{"compound": "amorphous InGaZnO_x (In/Ga/Zn molar ratio 1/4/1)", "system": "Ga atom (neighbours O at 1.84, 1.86, 1.88 and 1.89 Å; nearest metal Ga at 3.14 Å; 4.95 Å from the defect) at an O vacancy with one H 3.0 Å away (charge 0; as a hydroxyl; the missing O was bonded to 1 In and 2 Ga; the metals nearest to the vacant site are Ga at 1.4 Å, In at 1.7 Å, Ga at 1.7 Å, Ga at 3.3 Å and Ga at 3.4 Å)", "method": "LAK on r2SCAN geometries", "remark": "not checked against measurements; a learned potential made the glass; it may ionize in a larger cell; the isotropic part lacks core polarization", "Ga-69 isotropic HFCC [MHz]": 225, "principal value of A(⁶⁹Ga) with the smallest magnitude [MHz]": 220, "principal value of A(⁶⁹Ga) with the second-largest magnitude [MHz]": 220, "largest-magnitude ⁶⁹Ga A-tensor principal component [MHz]": 234}